formula	symmetry	theory	Ba–Rh nearest-neighbor distance [angstrom]	Ba–Pd nearest-neighbor distance [angstrom]
Pd5RhBa8	I-4	DFT (r2SCAN)	3.07	3.15